Calculated properties

ordered Hf0.5Ti0.5Ag5 (space group I4/mmm, No. 139); DFT-LDA (remark: doubtful: it includes the strain energy of another functional's geometry); formation energy referenced to the P4/mmm phases of HfAg5 and TiAg5 -2.807 meV atom⁻¹